yttrium orthoniobate in P2/c, no. 13, (0 1 0) surface plane, 16.2-Å-thick slab by r2SCAN meta-GGA → CBM depth below vacuum 3.8 eV
Cs<sub>2</sub>AgGaCl<sub>6</sub> in Fm-3m, no. 225, (1 1 0) surface plane, 7.2-Å-thick slab by GGA-PBEsol → CBM depth below vacuum 4.5 eV
Cd<sub>2</sub>P<sub>3</sub>I in C2/c, no. 15, (0 1 0) surface plane, 4.6-Å-thick slab by r2SCAN meta-GGA → CBM depth below vacuum 4.0 eV
BaI<sub>2</sub>O<sub>6</sub> in C2/c, no. 15, (0 1 0) surface plane, 7.9-Å-thick slab by vdW-DF-cx → CBM depth below vacuum 2.9 eV
Si<sub>2</sub>CGe in Fmm2, no. 42, (1 1 0) surface plane, 13.0-Å-thick slab by r2SCAN meta-GGA → CBM depth below vacuum 4.5 eV
CoSb<sub>2</sub>O<sub>3</sub>Br<sub>2</sub>, chlorine substituting for oxygen (site 2 of 2) in a sheet, 1 out of 12 by HSE06 hybrid DFT (remark: not the ground state; doubtful) → CBM depth below vacuum 3.9 eV
TlCuZrSe3 in Cmcm, (110) surface, 11.0 Å film by HSE06 hybrid DFT → CBM depth below vacuum 3.9 eV
ordered Cd<sub>0.2</sub>Zn<sub>0.8</sub>Se<sub>0.6</sub>Te<sub>0.4</sub> in Imm2, no. 44, (0 1 0) surface plane, 4.2-Å-thick slab by HSE06 hybrid DFT → CBM depth below vacuum 3.0 eV
SrGe2As2, neutral Sr vacancy in a sheet, 35-atom cell by HSEsol → CBM depth below vacuum 4.8 eV
Cd<sub>3</sub>S<sub>2</sub>Te in P6<sub>3</sub>mc, no. 186, (10-10) surface plane, 11.1-Å-thick slab by GGA-PBEsol → CBM depth below vacuum 4.4 eV
SnInS2Br in P21/m, sheet, 1 layer by MS0 → CBM depth below vacuum 4.3 eV
scheelite SrWO4 in I41/a, (101) surface, 4.9 Å film by GGA-PBEsol → CBM depth below vacuum 2.0 eV
vanadium(IV) oxide in Cmcm, no. 63, (1 1 0) surface plane, 14.0-Å-thick slab by r2SCAN meta-GGA → CBM depth below vacuum 4.3 eV
SrLaAgSe3 in P21/m, (001) surface, 9.7 Å film by GGA-PBEsol → CBM depth below vacuum 3.6 eV
CaCuAs in I41md, (110) surface, 5.8 Å film by r2SCAN+D3(BJ)-ATM+SOC → CBM depth below vacuum 3.3 eV
Al<sub>2</sub>Si<sub>2</sub>O<sub>7</sub>, (010)-oriented film, around 12 Å in thickness, indices relative to the ordered structure's axes, outermost Al exchanged for Ga by HSE06 hybrid DFT → CBM depth below vacuum 2.8 eV